Calculated properties

hexagonal Li3BiSe3 [P6_3, hexagonal] was studied in DFT (PBE), where its volumetric mass density equals 3.93 g/cm3 and its cohesion energy equals 3.05 eV atom⁻¹.

Within DFT (r2SCAN), orthorhombic SrCuN [Cmcm, orthorhombic] is found to have a volumetric mass density of 4.73 g/cm3, an energy relative to competing phases of 42 meV/atom and a cohesion energy of 4.00 eV atom⁻¹.

rhombohedral K2PdI3Br3 [R3m, rhombohedral] was studied in DFT (r2SCAN), where its volumetric mass density equals 4.21 g/cm3, its energy relative to competing phases equals 45 meV/atom and its cohesion energy equals 2.48 eV atom⁻¹.

Within DFT (r2SCAN), Cu5O2(PO4)2 [P-1] is found to have a volumetric mass density of 4.63 g/cm3, an energy relative to competing phases of 2 meV/atom and a cohesion energy of 4.66 eV atom⁻¹.

Within DFT (PBE), cubic TmPd4In3 [Im-3m, cubic] is found to have a volumetric mass density of 10.43 g/cm3, an energy relative to competing phases of 42 meV/atom and a DOS at the Fermi level of 0.44 per eV per atom.

Within DFT (r2SCAN), RbAuO2 [Cmcm] is found to have a volumetric mass density of 6.03 g/cm3, an energy relative to competing phases of -116 meV/atom and a cohesion energy of 3.35 eV atom⁻¹. In the lab, it shows a density of 6.2 g/cm³ (KCuO2 type, X-ray diffraction).

hexagonal NaHgBi [P6_3/mmc, hexagonal] was studied in DFT (r2SCAN), where its volumetric mass density equals 7.56 g/cm3, its cohesion energy equals 1.48 eV atom⁻¹ and its DOS at the Fermi level equals 0.06 per eV per atom.

cubic silver antimonate [Fd-3m, cubic] was studied in DFT (PBE), where its volumetric mass density equals 6.50 g/cm3, its energy relative to competing phases equals 7 meV/atom and its cohesion energy equals 3.86 eV atom⁻¹.

Within DFT (r2SCAN), Y3PdAl3Si2 [P-62m] is found to have a volumetric mass density of 4.86 g/cm3, an energy relative to competing phases of -26 meV/atom, a cohesion energy of 4.91 eV atom⁻¹ and a DOS at the Fermi level of 0.37 per eV per atom.

Within DFT (r2SCAN), tetragonal TiVNi2Sb2 [I-42d, tetragonal] is found to have a volumetric mass density of 7.35 g/cm3, an energy relative to competing phases of 61 meV/atom, a cohesion energy of 4.38 eV atom⁻¹ and a DOS at the Fermi level of 0.18 per eV per atom.

Within DFT (r2SCAN), tetragonal Sr7Ti2O11 [I4/mmm, tetragonal] is found to have a volumetric mass density of 4.93 g/cm3 and a cohesion energy of 5.87 eV atom⁻¹.

Within DFT (r2SCAN), orthorhombic Ra3BaSi2O4 [Pmn2_1, orthorhombic] is found to have a volumetric mass density of 6.44 g/cm3 and a cohesion energy of 5.01 eV atom⁻¹.